Simulation summary

hydroxylated wurtzite ZnO(0001), with 5.6 bridging OH per nm², surface Zn atom (bonded to 3 O, and to F of the adsorbate; 1.4 Å below the adsorbate-free surface's top heavy atom) beside intact adsorbed MoF6, coverage 0.92 per nm² by r²SCAN ΔSCF on r²SCAN+rVV10 geometries (remark: its lab check passed, but had no case like this; the slab has an unscreened polarization field; partly dissociated, with a bond stretched by over 18%; the slab's own field lowers the top's lines by roughly 0.2 eV against the substrate's; a bond of the surface opens) -> Zn 2p3/2 core-level shift with respect to the substrate line -0.06 eV, initial-state term of ΔE<sub>B</sub>(Zn 2p3/2) relative to the substrate line -0.41 eV